abstraction reaction SiCl<sub>4</sub> + SiH<sub>3</sub> → SiCl<sub>3</sub> + SiH<sub>3</sub>Cl in the gas phase | ωB97X-D3(BJ) | change in entropy from reactants to products at 298 K and 1 bar: 22.3 J/(mol K) | ΔZPE of reaction: 7.2 kJ mol⁻¹
polar orthorhombic (Pca21) Hf<sub>0.5</sub>Zr<sub>0.5</sub>O<sub>2</sub> with La on 6.25% of the cation sites and compensating vacancies on 1.56% of the O sites, (001) film at +3% biaxial strain, one quasi-random Hf15Zr15La2O63 cell, lowest unconstrained path found for polarization reversal in 32 formula units | DFT (PBEsol) (remark: not checked against measurements) | transition-state energy for polarization switching, relative to the initial polar state: 36.6 meV per formula unit